First-principles data

Experiment gives GaP (F-43m) a band gap of 2.26 eV (zinc blende, indirect). HSE06@PBE gives GaP (gallium(III) phosphide) a calculated E_gap of 2.32 eV.